Simulation summary

| Formula | Space group | Theory | Result |
|---|---|---|---|
| La2Pd3Ga2 | Cmcm | r2SCAN | mean Bader charge (La) 1.52 e; mean Bader charge (Pd) -1.04 e; mean Bader charge (Ga) 0.05 e |
| PuNiGa | P-62m | r2SCAN | theoretical band gap 0.0 eV |
| La6Ge2VS14 | P3 | r2SCAN | bulk modulus 64 GPa |
| IrPt3Sn4 | P2/m | r2SCAN | mean Bader basin volume (Ir) 21.9 Å³; mean Bader basin volume (Pt) 22.2 Å³; mean Bader basin volume (Sn) 18.1 Å³ |
| Gd4CoAt5 | P-1 | r2SCAN+rVV10 | formation energy -1.0 eV per atom |
| NdV2O6(IO3) | Pbcm | r2SCAN shifted to the HSE06 gap | refractive index at 589 nm (along a) 2.16; refractive index at 589 nm (along b) 2.19; refractive index at 589 nm (along c) 2.11 |
| Sc4As3P | Cmmm | r2SCAN | elastic constant (C44) 51.0 GPa; elastic constant (C55) 86.6 GPa; elastic constant (C66) 50.9 GPa |
| CsAsCl6 | C2/c | HSE06 | theoretical least direct gap 2.57 eV; theoretical band gap with spin-orbit coupling 2.56 eV |
| K3LaY2Se6 | C2/m | r2SCAN+rVV10 | formation energy -2.1 eV per atom |
| Ca3Pd4Al7 | C2/m | r2SCAN | bulk modulus 88 GPa |
| C4H4N8O2 | P21/c | r2SCAN+rVV10 | formation energy 0.0 eV per atom |
| WMo2Te4Se2 | P3m1 | HSE06 | theoretical least direct gap 0.46 eV; theoretical band gap with spin-orbit coupling 0.13 eV; theoretical least direct gap with spin-orbit coupling 0.13 eV |
| BaN2 | C2/c | r2SCAN | log moment slope with log volume 0.48; hydrostatic bulk modulus 56.0 GPa |
| Ag3Zn2F8 | C2/m | r2SCAN | bulk modulus 29 GPa |
| Ga2SbAs | I-42d | r2SCAN+rVV10 | bulk modulus 64 GPa |
| SrCa3IrO6 | C2 | r2SCAN shifted to the HSE06 gap | refractive index at long wavelengths 2.20; electronic permittivity 4.86; refractive index at 589 nm 1.84; birefringence at long wavelengths 0.084; birefringence at 589 nm 0.808; onset of direct absorption at 1 per μm 1.58 eV |